Task: estimate the PET-OMat-S (machine-learned potential) result for Ag substituting for Hg (next to 3 Sb) in K2Hg2BiSb in P-6m2 (1 in 8).
Answer: ΔE_sub 0.28 eV

Task: estimate the HSE06 result for the (010) surface of ordered ScSbSe0.5Te2.5 in Cm, no. 8 (6.0 Å film).
Answer: CBM depth below vacuum 4.35 eV

Task: estimate the PBE result for the (100) surface of HfSiO4 in P-421m (6.7 Å film) (remark: doubtful: it includes the strain energy of another functional's geometry).
Answer: surface formation energy 0.56 J/m^2

Task: estimate the PET-OMat-S (machine-learned potential) result for the (100) surface of tetragonal YC2 in I4/mmm, no. 139 (5.4 Å film).
Answer: surface formation energy 1.19 J/m^2